DFT results

Within r2SCAN molecular dynamics, the recoil ejection of Cl from the surface of Si(110), with one H on each top Si atom, then modified (added HCl: 2.4 per nm²) (kick along the outward normal to the Cl atom, which has 1 Cl-Si bond to the surface and lies 1.01 Å below the highest atom, 1.25 nm² cell at 0 K, one trajectory after a recoil of 9.322 eV) is found to have a displacement of Cl along the outward surface normal after 7.6 fs of 0.54 Å, a displacement of Cl along the outward surface normal after 15.4 fs of 1.08 Å, a displacement of Cl along the outward surface normal after 22.2 fs of 1.52 Å, a displacement of Cl along the outward surface normal after 30.88 fs of 2.05 Å, a displacement of Cl along the outward surface normal after 40.28 fs of 2.57 Å and a displacement of Cl along the outward surface normal after 50.56 fs of 3.08 Å.

The recoil ejection of Cl from the surface of initially bare Mo(110), then modified (added Cl: 7.2 per nm²) (kick along the outward normal to the Cl atom, which has 3 Cl-Mo bonds to the surface and is outermost, 0.84 nm² cell at 0 K, one trajectory after a recoil of 4.51 eV) was studied in r2SCAN molecular dynamics (remark: the fragment may still share charge with the slab where its flight was stopped), where its displacement of Cl along the outward surface normal after 10.47 fs equals 0.51 Å, its displacement of Cl along the outward surface normal after 22.95 fs equals 1.04 Å, its displacement of Cl along the outward surface normal after 37.62 fs equals 1.57 Å, its displacement of Cl along the outward surface normal after 51.96 fs equals 2.01 Å, its displacement of Cl along the outward surface normal after 71.99 fs equals 2.54 Å and its displacement of Cl along the outward surface normal after 94.9 fs equals 3.07 Å.